Simulation summary

a 4-atom Ir cluster on α-cristobalite SiO2(101) with 4.9 Cl per nm², lowest form found, unreacted with the surface by HSE06+D3(BJ)//r2SCAN+rVV10 (remark: the same calculation in r2SCAN+rVV10 missed its lab check; includes a change of depth between the clusters; a much lower form may have been missed; rests on an intact structure that is metastable against reacting with the surface; the flat form may be barely stable, or a saddle; the heaped form may be barely stable, or a saddle) -> reaction energy for dissociation into adsorbed fragments of 2 and 2 atoms 3.43 eV
a 4-atom Ta cluster on Si(111), with one CH3 on each top Si atom, lowest form found, unreacted with the surface by r2SCAN+rVV10 (remark: this method missed its lab check; includes a change of depth between the clusters; rests on an intact structure that is metastable against reacting with the surface) -> reaction energy for dissociation into adsorbed fragments of 2 and 2 atoms 6.95 eV